Calculated properties

compound & symmetry & case & expt. & functional & remark & E$_{vac}$ − E$_{CBM}$ [eV] \\
\hline
SrCuCo2F8 & Cmmm & (010) face, 7.2-Å-thick slab & - & r2SCAN+rVV10 & - & 5.51 \\
monoclinic Bi1 F1 O2 Pb1(010) slab & P2$_1$/m & t$_{film}$ = 7.7 Å & - & LDA & - & 2.54 \\
Na4LiI5 & Immm & (010) surface, 12.7 Å film & - & WC & - & 1.93 \\
cubic rubidium potassium sodium antimonide (RbKNaSb) & F$\bar{4}$3m & (110) face, t$_{film}$ = 5.8 Å & - & MS2 & - & 1.61 \\
monoclinic Bi1 Sb1 Se2 Te1 & P2$_1$/m & 2D slab, 1L & - & LAK & - & 4.50 \\
orthorhombic indium tin oxide (In$_2$SnO$_5$) & Cmcm & (001) face, t$_{film}$ = 5.2 Å & - & HSE12 & - & 3.96 \\
tetragonal ordered MgSe$_{0.5}$Te$_{0.5}$(110) slab & P4/mmm & t$_{film}$ = 11.4 Å & - & PBEsol & - & 4.09 \\
triclinic As1 Cu1 O2 & P$\bar{1}$ & 2D slab, 1L & - & sX-LDA & - & 2.66 \\
orthorhombic zinc(II) selenide(100) slab & Pmmn & t$_{film}$ = 6.0 Å & ZnSe (F-43m): electron affinity 4.09 eV (300 K) & r²SCAN & - & 3.76 \\
SnI2 & C2/m & sheet, 2 layers & - & HSE06 & - & 3.65 \\
orthorhombic Hf2 N2 Se1(010) slab & Immm & t$_{film}$ = 12.3 Å & - & TM & - & 3.02 \\
tetragonal Ag1 B1 Hg2 Se4(100) slab & I$\bar{4}$ & t$_{film}$ = 11.5 Å & - & PBEsol & - & 4.95 \\
monoclinic strontium silver vanadium telluride (SrAgVTe$_3$) & P2$_1$/m & (010) face, t$_{film}$ = 8.4 Å & - & r²SCAN & - & 4.35 \\
trigonal Ag1 Ga1 P2 Se6 & P$\bar{3}$1c & 2D slab, 2-layer & - & HSE06+D3 & - & 4.32 \\
monoclinic calcium zinc arsenide (CaZnAs) & C2/m & (010) face, t$_{film}$ = 10.5 Å & - & PBEsol+U & - & 3.07 \\
orthorhombic Fe2 Ge1 O5(001) slab & Cmcm & t$_{film}$ = 14.2 Å & - & HSE12s & - & 6.07 \\
monoclinic Al1 Cu2 In1 S2 Se2(100) slab & C2 & t$_{film}$ = 13.8 Å & - & HSE06 & - & 3.51 \\
orthorhombic Cd1 Hg4 Se1 Te4(010) slab & Imm2 & t$_{film}$ = 4.6 Å & - & r²SCAN & - & 4.06 \\
orthorhombic ordered HgSe$_{0.6}$Te$_{0.4}$(100) slab & Imm2 & t$_{film}$ = 8.9 Å & - & r2SCAN+D4 & doubtful: the cells may differ in a second way, such as a distortion that only some of them made, so their differences needn't come from the stated change & 4.43 \\
monoclinic H1 Se2 Y1 & P2$_1$/m & 2D slab, 2-layer & - & r2SCAN+rVV10 & - & 4.09 \\
BeHg3S4 & I-42m & (100) surface, 5.6 Å film & - & PBEsol & - & 4.96 \\
monoclinic Cd3 Hg1 Se1 Te3(010) slab & Cm & t$_{film}$ = 4.5 Å & - & HISS & - & 3.36 \\
tetragonal B1 In2 P3(100) slab & I$\bar{4}$m2 & t$_{film}$ = 7.5 Å & - & r2SCAN+D3(BJ) & - & 4.60 \\
ZrP2O6F2 & - & neutral P vacancy in a sheet, 33-atom cell & - & r²SCAN & - & 5.72 \\